DFT results

r2SCAN+rVV10 predicts that Ba2NiRhSi2 (space group P-4m2) has a V/N of 27 Å³/atom.